clean Si(001)-2×1, strained by +1.5% in its plane, reaction Si2H6(g) → Si2H5* + H* (dissociative adsorption) at the two atoms of one dimer (bare Si and bare Si), 2.44 nm² cell
functional: transition-state theory on r2SCAN+rVV10
remark: this method missed its lab check on barriers
log10 of the rate of crossing the barrier in s⁻¹ (from the gas at 1 Torr, per free site, 400 °C): 4.2
log10 of the rate of crossing the barrier in s⁻¹ (from the gas at 1 Torr, per free site, 600 °C): 3.6
log10 of the rate of crossing the barrier in s⁻¹ (from the gas at 1 Torr, per free site, 800 °C): 3.2
log10 of the rate of crossing the barrier in s⁻¹ (from the gas at 1 Torr, per free site, 1000 °C): 3.0
log10 of the rate constant of crossing the barrier in s⁻¹ (from the adsorbed state, 400 °C): 10.6
log10 of the rate constant of crossing the barrier in s⁻¹ (from the adsorbed state, 600 °C): 10.8